1. cubic Rh (rhodium) in Fm-3m, cleavage along a (111) plane doped with La at Rh sites, La coverage 4.0 atoms nm⁻² or 1 per 4 primitive 1×1 cells, no net cell charge, cleavage through a 2.19 Å interlayer gap: r2SCAN (remark: not checked against measurements; r2SCAN probably overstates the clean faces' magnetism) ideal work of separation to form two relaxed surfaces 2.58 J/m2
2. rhombohedral LiTaO3 (lithium tantalate) in R3c, brittle cleavage parallel to the (10-11) crystallographic plane, LiNbO3 structure type, corrugated cleavage plane, 0.60 Å interlock, both surfaces O-terminated: HSE06 on r²SCAN geometries (remark: not checked against measurements; may depend on the slab's thickness; the slab may have begun to change phase, so it may depend on the thickness) ideal work of separation to form two surfaces relaxed with (1×1) periodicity 2.69 J/m2
3. cubic Mo (molybdenum) in Im-3m, cleavage along a (100) plane doped with Fe at Mo sites, Fe coverage 2.52 atoms nm⁻² or 1 per 4 primitive 1×1 cells, no net cell charge, cleavage through a 1.58 Å interlayer gap: r2SCAN (remark: not checked against measurements; not fully relaxed; r2SCAN probably overstates the clean faces' magnetism) ideal work of separation to form two relaxed surfaces 6.42 J/m2
4. trigonal SiO2 (silica) in P3121, brittle cleavage parallel to the (01-11) crystallographic plane, α-quartz structure, with a stepped cut in a cell of 7.31 × 9.83 Å at 110°: PBEsol on rescaled r²SCAN geometries (remark: not checked against measurements; the slab may have begun to change phase, so it may depend on the thickness; the clean faces are a reconstruction, which may need heat to form; may depend on the slab's thickness; the indices depend on the axes' setting, which may be turned 180° about c from the usual one) relaxed cleavage energy (sum over both faces, most stable structure found in r2SCAN) 1.996 J/m2
5. orthorhombic TiGe2 (titanium digermanide) in Fddd, brittle cleavage parallel to the (001) crystallographic plane, C54 structure, axes b < a < c, cut between atomic planes 2.19 Å apart, with Ti and Ge outermost on both sides, reconstructed in a cell of 5.04 × 8.63 Å: r2SCAN (remark: not checked against measurements; the slab may have begun to change phase, so it may depend on the thickness) relaxed cleavage energy (sum over both faces, most stable structure found in r2SCAN) 3.06 J/m2
6. orthorhombic NiGe (nickel germanide) in Pnma, brittle cleavage parallel to the (001) crystallographic plane, MnP-type, lattice setting b < a < c, Ge outermost on both faces, cleavage between layers 1.00 Å apart, reconstructed cell 5.31 by 6.91 Å: PBEsol on rescaled r²SCAN geometries (remark: not checked against measurements) relaxed cleavage energy (sum over both faces, most stable structure found in r2SCAN) 3.20 J/m2
7. orthorhombic IrSi (iridium monosilicide) in Pnma, brittle cleavage parallel to the (101) crystallographic plane, MnP-type, b < a < c, cleaved between atomic layers 0.98 Å apart, both faces Si-terminated: RPBE on rescaled r²SCAN geometries (remark: not checked against measurements) ideal work of separation to form two surfaces relaxed with (1×1) periodicity 3.30 J/m2, rigid W_sep (both faces together, unrelaxed) 3.98 J/m2, σ_max of the rigid traction–separation curve (estimated at the r²SCAN peak position) 32.1 GPa
8. cubic AlP (aluminum phosphide) in F-43m, brittle cleavage parallel to the (100) crystallographic plane, cleaved between atomic layers 1.37 Å apart, one surface Al-terminated and the other P-terminated: r²SCAN+rVV10 on r²SCAN geometries (remark: not checked against measurements; may depend on the slab's thickness) ideal work of separation to form two surfaces relaxed with (1×1) periodicity 5.49 J/m2, rigid W_sep (both faces together, unrelaxed) 5.61 J/m2